DFT results

RPBE ΔSCF on r2SCAN+rVV10 geometries gives a surface Co atom (bonded to 9 Co, and to Cl of the adsorbate; level with the adsorbate-free surface's top heavy atom; one of 8 alike) beside reacted InCl3 (split into In (on Co) and 3 × Cl (on Co)) on bare Co(0001) (coverage 1.19 per nm²) (remark: its lab check passed, but had no case like this; its calibration, in a metal, may not carry over; other products may be lower; about the mean of a spin-split line) an EB(Co 2p3/2) (EF = 0, calibrated to one experimental line) of 778.08 eV.